Within HSE, a normal Si-Si bond close to the Si(001)/SiO$_{2}$ interface in model 2 (1.9 Å from interface 1 on the Si side) (remark: one site in one model; shallow levels aren't counted) is found to have an equilibrium charge state for any Fermi level position in the Si gap of 0.00 e.